Simulation summary

Calculations on K2NiF4-type barium orthoplumbate with DFT (r2SCAN) yield a total magnetic moment per atom of 0.0 μ_B/atom.
Calculations on ScPS [P4/nmm, No. 129] with DFT (r2SCAN) yield a total magnetic moment per atom of 0.0 μ_B/atom.
With DFT (r2SCAN), we obtain for K$_4$CrS$_3$ [Cc, No. 9] a total magnetic moment per atom of 0.0 μ_B/atom.
Calculations on AsHF$_6$ [Cm, No. 8] with r2SCAN+D4 yield a total magnetic moment per atom of 0.0 μ_B/atom.